Calculated properties

monoclinic Cs₂Al₂As₂S [C2/m]
functional: HSE06
calculated minimum direct band gap: 2.425 eV

wurtzite magnesium telluride [P6₃mc], +1.5% shear strain between [11-20] and [0001]
functional: WC
calculated minimum direct band gap: 2.203 eV
experiment: unstrained MgTe (β, wurtzite, P63mc): band gap = 3.49 eV (direct)

rhombohedral Cd₃Hg₂Se₂Te₃ [R3m]
functional: HISS
calculated minimum direct band gap: 0.470 eV

tetragonal Ge₃Si [P4̄m2], +3% uniaxial strain along [001], other dimensions held
functional: PBEsol
remark: doubtful: the gap is so narrow that the bands may be crossed or inverted
calculated minimum direct band gap: 0.367 eV